Relaxed structures from a DFT study of the aqueous cleavage of the Si-N bond of Si(OH)3-NHSiH3 (a cluster model of silicon nitride) by water; 2 further explicit waters

They can include metastable forms and fragments. Learned potentials proposed many of the starting structures.

The reactants' complex (13 H, 1 N, 6 O and 2 Si atoms, singlet), relaxed in B3LYP-D4 in a continuum of water:
22
pbc="F F F"
O 0.386 0.593 -1.4
Si 0.842 0.195 0.12
O 0.371 -1.314 0.535
O 0.124 1.35 1.075
N 2.535 0.206 0.299
Si 3.621 -1.137 0.473
O -2.343 0.481 -1.62
O -2.065 -1.987 -0.427
O -2.446 2.231 0.444
H -0.582 0.591 -1.602
H -0.524 -1.62 0.228
H 0.279 1.302 2.031
H 2.981 1.124 0.31
H 3.484 -1.815 1.789
H 3.386 -2.159 -0.578
H 5.003 -0.613 0.352
H -2.547 1.158 -0.924
H -2.863 0.718 -2.402
H -2.309 -1.147 -0.883
H -2.737 -2.109 0.26
H -1.551 1.965 0.756
H -3.047 1.988 1.164

The products' complex (13 H, 1 N, 6 O and 2 Si atoms, singlet), relaxed in B3LYP-D4 in a continuum of water:
22
pbc="F F F"
O 1.947 1.168 -2.086
Si 0.925 0.007 -1.532
O -0.647 0.385 -1.717
O 1.056 -1.396 -2.375
N 0.035 -1.971 1.509
Si -1.68 -1.89 1.153
O 1.376 -0.139 0.031
O 0.595 2.035 1.601
O -1.523 2.359 -0.117
H 1.839 1.474 -2.999
H 0.287 -1.711 2.466
H 1.929 -1.809 -2.445
H 0.469 -2.877 1.315
H -1.856 -2.317 -0.253
H -2.107 -0.483 1.329
H -2.512 -2.757 2.028
H 0.9 -0.847 0.582
H 0.994 1.295 1.09
H -0.787 2.366 0.546
H 1.257 2.743 1.582
H -1.49 3.23 -0.541
H -1.009 1.133 -1.168

An intermediate (13 H, 1 N, 6 O and 2 Si atoms, singlet), relaxed in B3LYP-D4 in a continuum of water:
22
pbc="F F F"
O -0.957 -1.518 0.58
Si -0.681 -0.352 -0.59
O 0.739 0.516 -0.593
O -1.575 -0.378 -2.01
N 0.426 -1.796 -1.491
Si 2.068 -2.066 -0.811
O -0.883 1.563 2.726
O -1.676 0.817 0.244
O 1.101 2.639 1.144
H -1.52 -1.215 1.306
H 0.502 -1.538 -2.482
H -2.367 0.178 -1.985
H -0.127 -2.66 -1.486
H 2.445 -3.469 -1.108
H 2.04 -1.865 0.649
H 3.004 -1.148 -1.486
H -1.548 2.147 3.12
H 0.412 2.393 1.808
H -1.276 1.257 1.867
H -1.745 1.68 -0.19
H 0.795 1.313 -0.016
H 0.824 3.503 0.804

An intermediate (13 H, 1 N, 6 O and 2 Si atoms, singlet), relaxed in B3LYP-D4 in a continuum of water:
22
pbc="F F F"
O -0.581 -1.243 0.952
Si -1.005 -0.064 -0.151
O 0.06 0.943 -0.748
O -2.638 0.107 -0.435
N -0.736 -1.419 -1.573
Si 1 -1.507 -2.071
O 0.773 1.874 2.698
O -1.427 1.104 1.477
O 2.245 1.49 0.485
H -0.68 -1.015 1.886
H -1.091 -2.337 -1.277
H -3.005 -0.292 -1.235
H -1.298 -1.171 -2.398
H 1.26 -0.437 -3.049
H 1.179 -2.828 -2.721
H 1.856 -1.428 -0.876
H 1.017 1.252 3.4
H 1.43 1.719 1.963
H -1.937 1.896 1.248
H -0.605 1.427 1.967
H 2.786 0.686 0.49
H 1.396 1.243 -0.031
